Q: What does LDA give for MgCdSn2O6 in R3 (+2% biaxial strain in the (0001) plane)?
A: The electron effective mass m* is 0.21 mₑ.

Task: estimate the vdW-DF2 result for MnFePt3Ni3 in P-4m2.
Answer: electronic density of states near the Fermi level (within about 0.2 eV) 0.709 states/eV per atom, electron spin polarization in an energy window around E_F -45.54 % and largest local spin magnetic moment μ_spin 3.671 μ_B

Task: estimate the PBEsol result for ordered PdGe0.5Si0.5 in P4mm (remark: without LO-TO splitting).
Answer: ω_max(Γ) 304 cm-1

Q: What does LDA give for Zr2AlC MAX phase (-3% biaxial (0001) strain at constant perpendicular cell length)?
A: The electronic density of states near the Fermi level (within about 0.2 eV) is 0.398 states/eV per atom.

Q: What does optB86b-vdW give for Ta2CN in P3m1 ((0001) biaxial strain, ε = -3%)?
A: The electronic density of states near the Fermi level (within about 0.2 eV) is 0.534 states/eV per atom and the mean Fermi speed is 3.830 10⁵ m/s.

Q: What does LDA give for KGe3P3 in Pmc2_1?
A: The distance from Ge to its farthest first-shell neighbor is 2.508 Å.

Q: What does PBEsol give for La4Ti3O12 in R-3 (-2.25% biaxial strain in the (0001) plane)?
A: The strain-induced change in total energy is 13.81 meV atom⁻¹ and the mean in-plane stress σ_∥ (positive = tensile) is -8.081 GPa.

Task: estimate the rev-vdW-DF2 result for a sheet of GeSc2SeTe3 (remark: doubtful).
Answer: workfunction 5.77 eV